Crystal, Space group, Case, Method, Remark, Result
NaFeI4, "I-4, #82", -, TASK, not the ground state, maximum site-projected spin moment 3.895 μB
TiGeSi2O8, Immm, +1.6% biaxial strain in the (001) plane, r²SCAN+D3(BJ), -, lowest optical phonon frequency at Γ (imaginary shown as negative) 127.8 cm⁻¹; mean high-frequency relative permittivity 4.430; directionally averaged long-wavelength refractive index 2.105
AuAgCl6, "R-3, #148", -, DD-PBE0, "doubtful: the step to a band edge, which was taken from another method's bands, may not hold here", calculated electronic band gap 1.3 eV
Au2CuAl3, "P-3m1, #164", -, DFT-LDA, -, E_form -0.3 eV atom⁻¹